Computed values

With r2SCAN+U and HSE06, we obtain for O9 Sr3 Ti2 V1 (space group C2/m, #12) an electronic permittivity of 5.25, a refractive index of 2.29, a birefringence of 0.034, a reflectance below the gap of 0.154, an electronic polarisability of 24.8 Å³ per formula unit and a highest polar longitudinal frequency of 836 cm-1.
Calculations on Fe1 O5 Te2 (space group Pna2_1, #33) with hybrid DFT (HSE06) yield an electronic permittivity of 4.31, a refractive index of 2.08, a birefringence of 0.063, a reflectance below the gap of 0.122 and an electronic polarisability of 15.1 Å³ per formula unit.
Calculations on zinc-blende MnSe (space group F-43m) with r2SCAN and HSE06 yield an electronic permittivity of 5.39, an ionic permittivity of 2.43, a refractive index of 2.32, a birefringence of 0.000, a reflectance below the gap of 0.158 and an electronic polarisability of 7.06 Å³ per formula unit. Experiment gives MnSe (Fm-3m) a refractive index of 2.83 (extrapolated to infinite wavelength). Experiment gives MnSe (α, Fm-3m) an electronic permittivity of 8 (between 0.1 and 1.0 eV, infrared reflectivity dispersion analysis).
With hybrid DFT (HSE06), we obtain for NiMnF6 (space group R-3) an electronic permittivity of 2.92, a refractive index of 1.71, a birefringence of 0.033, a reflectance below the gap of 0.069 and an electronic polarisability of 8.55 Å³ per formula unit.
Calculations on eringaite (calcium scandium silicate) with DFT (r2SCAN) yield an electronic permittivity of 3.33, an ionic permittivity of 7.47, a refractive index of 1.82, a birefringence of 0.000, a reflectance below the gap of 0.085 and an electronic polarisability of 23.9 Å³ per formula unit.
With hybrid DFT (HSE06), we obtain for CoAuS2 (space group R-3m) an electronic permittivity of 10.5, a refractive index of 3.23, a birefringence of 0.038, a reflectance below the gap of 0.278 and an electronic polarisability of 12.2 Å³ per formula unit.
With hybrid DFT (HSE06), we obtain for Sr4RhO6 (space group R-3c) an electronic permittivity of 4.36, a refractive index of 2.09, a birefringence of 0.029, a reflectance below the gap of 0.124 and an electronic polarisability of 20.4 Å³ per formula unit.
With DFT (r2SCAN), we obtain for SrMg3SiN4 (space group I41/a) an electronic permittivity of 4.66, an ionic permittivity of 12.3, a refractive index of 2.16, a birefringence of 0.061, a reflectance below the gap of 0.135 and an electronic polarisability of 14.7 Å³ per formula unit.
Calculations on ZrO2 (space group Pnma) with DFT (r2SCAN) yield an electronic permittivity of 4.75, an ionic permittivity of 13.2, a refractive index of 2.18, a birefringence of 0.108, a reflectance below the gap of 0.138 and an electronic polarisability of 4.70 Å³ per formula unit. Experiment gives ZrO2 (baddeleyite, P21/c) a size of the birefringence of 0.07 (greatest minus least index). Experiment gives ZrO2 (phase not stated) an electronic permittivity of 4.8 (from refractive index squared) and a refractive index of 2.2 (mean index).
With r2SCAN and HSE06, we obtain for Ba2LaRuO6 (space group R-3) an electronic permittivity of 4.99, an ionic permittivity of 23.6, a refractive index of 2.23, a birefringence of 0.007, a reflectance below the gap of 0.146 and an electronic polarisability of 21.4 Å³ per formula unit.
With DFT (r2SCAN), we obtain for Ag1 Ca1 P1 (space group Pnma, #62) an electronic permittivity of 11.4, an ionic permittivity of 7.93, a refractive index of 3.38, a birefringence of 0.229, a reflectance below the gap of 0.296 and an electronic polarisability of 11.1 Å³ per formula unit.
With hybrid DFT (HSE06), we obtain for UO2Cl2 (uranyl chloride) (space group Pnma, #62) an electronic permittivity of 3.48, a refractive index of 1.86, a birefringence of 0.290, a reflectance below the gap of 0.091 and an electronic polarisability of 11.6 Å³ per formula unit.
With hybrid DFT (HSE06), we obtain for Pr2NCl3 (space group Ibam) an electronic permittivity of 3.96, a refractive index of 1.99, a birefringence of 0.107, a reflectance below the gap of 0.109 and an electronic polarisability of 17.3 Å³ per formula unit.
Calculations on Ga1 P1 S2 Se2 (space group P222, #16) with hybrid DFT (HSE06) yield an electronic permittivity of 4.54, a refractive index of 2.13, a birefringence of 0.171, a reflectance below the gap of 0.131 and an electronic polarisability of 20.8 Å³ per formula unit.
With hybrid DFT (HSE06), we obtain for Ba1 Hf1 S2 Se1 (space group P4/mmm, #123) an electronic permittivity of 7.80, a refractive index of 2.79, a birefringence of 0.019, a reflectance below the gap of 0.224 and an electronic polarisability of 21.4 Å³ per formula unit.
Calculations on Al3O3(PO4) (space group R3m) with hybrid DFT (HSE06) yield an electronic permittivity of 2.74, a refractive index of 1.65, a birefringence of 0.009, a reflectance below the gap of 0.061 and an electronic polarisability of 9.75 Å³ per formula unit.